Simulation summary

CrPd4 intermetallic (space group #87), (110) slab, thickness t = 12.9 Å by MVS (remark: not the ground state) => work function Φ 4.6 eV